{"compound": "InCo2Sc2", "space_group": "Immm, no. 71", "method": "r²SCAN", "formation energy [eV/atom]": -0.3}